1. BaMg₂Si₂ (I4/mmm, No. 139): DFT-r2SCAN density of states at the Fermi level 0.15 per eV per atom
2. CaCo₂Ga (P6₃/mmc, No. 194): DFT-r2SCAN density of states at the Fermi level 0.36 per eV per atom
3. Eu₃Mg₅Si₅ (Pnma, No. 62): DFT-r2SCAN density of states at the Fermi level 0.14 per eV per atom
4. V6Zn7 (R-3m): DFT-r2SCAN density of states at the Fermi level 0.52 per eV per atom